First-principles data

We ran r²SCAN on a random alloy of Ga0.967B0.033P (space group P63mc) and found that its average volume per atom is 19.9 A^3/atom.
We ran r²SCAN on a neutral O vacancy in orthorhombic Sr2Cu3O5 (space group Cmmm, orthorhombic) (site 4j at 0 0.2 0.5, O-rich) and found that its energy of formation is 2.59 eV.
We ran r²SCAN with HSE06 band edges on an O vacancy in trigonal Sr3P6O6N8 (space group P-3, trigonal) (remark: further charges may be stable) and found that its (2+/1+) thermodynamic transition level above the valence band edge is 0.62 eV, its (2+/1+) thermodynamic transition level below the conduction band edge is 5.39 eV, its (1+/0) thermodynamic transition level above the valence band edge is 1.20 eV and its donor ionization energy (1+/0) is 4.82 eV.
We ran r²SCAN on the Zn-N pair (Zn_Sn–N_O) in tetragonal rutile SnO2 and found that its metastable (2+/1+) thermodynamic transition level above the valence band edge is 1.54 eV, its metastable (1+/0) thermodynamic transition level above the valence band edge is 0.95 eV, its metastable acceptor ionization energy (0/1-) is 1.15 eV and its metastable (1-/2-) thermodynamic transition level above the valence band edge is 1.34 eV.
We ran r²SCAN with HSE06 band edges on Li substituting for Mg in tetragonal MgCdSi2P4 (space group I-4, tetragonal) (remark: further charges may be stable) and found that its number of unpaired electrons in the 0 charge state is 1 and its number of unpaired electrons in the -1 charge state is 0.00.
We ran r²SCAN+rVV10 on a neutral Cr vacancy in monoclinic Cr3Te4 (space group C2/m, monoclinic) (site 2a at 0 0 0, Cr-rich) and found that its defect formation energy without geometry optimisation is 0.62 eV and its ΔM_net is -5.9 μB.
We ran HSE06 on Sr substituting for Ba in rhombohedral Ba2NH (space group R-3m, rhombohedral) and found that its (4+/3+) thermodynamic transition level above the valence band edge is 0.52 eV and its (4+/3+) thermodynamic transition level below the conduction band edge is 1.46 eV.
We ran HSE06 on a random solid solution of Ba3V1.5Nb0.5O8 (space group R-3m, rhombohedral) and found that its theoretical band gap E_g is 5.44 eV.
We ran r²SCAN+rVV10 on the (100) surface of Sr5Ge2P6 (space group Pbam) (ending in half a plane of Sr over P) and found that its specific surface energy is 0.70 J/m2.
When the (110) surface of Ba3SrS4 (space group P4/mmm) (ending in Ba3SrS4 over Ba3SrS4, from the bulk band edges) is calculated with HSE06, the EA is 1.86 eV.
We ran PBE0 on the Zr-Y pair (Zr_La–Y_La) in hexagonal La2O3 and found that its binding energy E_b (positive means attraction) for (Y_La-Zr_La)• formed from Y_La× + Zr_La• is 0.17 eV and its binding energy E_b (positive means attraction) for (Y_La-Zr_La)′ formed from Y_La× + Zr_La′ is 0.22 eV.
We ran r²SCAN with HSE06 band edges on an As-on-Ga antisite in CuPt-ordered Ga0.5Al0.5As and found that its number of unpaired electrons in the +2 charge state is 0.00, its number of unpaired electrons in the +1 charge state is 1 and its number of unpaired electrons in the 0 charge state is 0.00.
We ran r²SCAN with HSE06 band edges on W substituting for Sb in orthorhombic SbO(AsO4) (space group P2_12_12_1, orthorhombic) (remark: further charges may be stable) and found that its zero-phonon line (ZPL) for hole capture at q = 0 is 3.00 eV, its d_FC (hole capture, initial charge state 0) is 0.80 eV, its mean phonon energy of the q → q + 1 hole-capture transition with q = 0 is 92 meV, its lower limit on the Huang–Rhys factor for hole capture by a center of charge 0 is 8.6, its ΔE_b (classical, nonradiative hole capture, q = 0) is 1.53 eV and its peak photon energy emitted if hole capture by the 0 charge state is radiative is 2.21 eV.
We ran r²SCAN with HSE06 band edges on N substituting for S in orthorhombic Ag2SnGeS4 (space group Pmn2_1, orthorhombic) (site 2a at 0 0.66 0.61, in the growth that favours it most) and found that its formation energy at the VBM for charge state +2 is 3.55 eV, its formation energy at the VBM for charge state +1 is 3.22 eV, its formation energy at the VBM for charge state 0 is 2.99 eV and its formation energy at the VBM for charge state -1 is 3.34 eV.
When a random solid solution of Y1.5Gd1.5GaO6 (space group Cmc2_1, orthorhombic) is calculated with r²SCAN, the average volume per atom is 13.6 A^3/atom.
We ran RPA+ on HSE06's orbitals on Ti_i diffusion in β-Ga2O3 (+4 charge state) (remark: this method missed its lab check) and found that its energy barrier to migration along [0 0 1] is 0.89 eV.